Calculated properties

crystal; space group; method; volume [Å3/atom]
In6AlAs4Sb3; R3m; DFT (PBE); 32